With DFT-HSE06, we obtain for Ta8Ir(110) [I4/mmm, tetragonal] (20.5-Å-thick slab) a work function of 4.95 eV.